Computed values

Al2O3 (amorphous, 7.2 surface F per nm²), surface Al atom (bonded to F and 3 O; 1.6 Å below the adsorbate-free surface's top heavy atom) beside intact adsorbed HCl, coverage = 0.90/nm2 by r²SCAN ΔSCF on r²SCAN+rVV10 geometries (remark: its lab check passed, but had no case like this; one small patch, and a learned potential made the glass; the surface is metastable, as it has a lower form; a bond of the surface opens) → ΔEB(Al 2p3/2) relative to the substrate line -0.16 eV, Al 2p3/2 initial-state shift vs. the substrate line -0.62 eV, Al 2p3/2 final-state shift vs. the substrate line 0.46 eV
clean RuAl(110) surface, surface Al atom (bonded to 6 Ru and 4 Al, and to Br of the adsorbate; 0.1 Å below the adsorbate-free surface's top heavy atom) beside reacted HBr (split into Br (on Al and Ru) and H (on Ru)), coverage = 1.00/nm2 by r²SCAN ΔSCF on r²SCAN+rVV10 geometries (remark: its lab check passed, but had no case like this; other products may be lower) → ΔEB(Al 2p3/2) relative to the substrate line 0.88 eV, Al 2p3/2 initial-state shift vs. the substrate line 0.97 eV, Al 2p3/2 final-state shift vs. the substrate line -0.09 eV
clean AlN(10-10) surface, surface Al atom (bonded to 3 N, and to C of the adsorbate; 0.1 Å above the adsorbate-free surface's top heavy atom) beside intact adsorbed C2H4, coverage = 1.08/nm2 by r²SCAN ΔSCF on r²SCAN+rVV10 geometries (remark: its lab check passed, but had no case like this) → ΔEB(Al 2p3/2) relative to the substrate line 0.07 eV, Al 2p3/2 initial-state shift vs. the substrate line -0.08 eV, Al 2p3/2 final-state shift vs. the substrate line 0.15 eV
clean NiAl(110) surface, surface Al atom (bonded to 6 Ni and 3 Al, and to O of the adsorbate; 0.1 Å above the adsorbate-free surface's top heavy atom) beside reacted W(CO)6 (split into C5O5W (on Al and Ni) and CO (on Ni)), coverage = 1.08/nm2 by r²SCAN ΔSCF on r²SCAN+rVV10 geometries (remark: its lab check passed, but had no case like this; other products may be lower) → ΔEB(Al 2p3/2) relative to the substrate line 0.52 eV, Al 2p3/2 initial-state shift vs. the substrate line 0.58 eV, Al 2p3/2 final-state shift vs. the substrate line -0.06 eV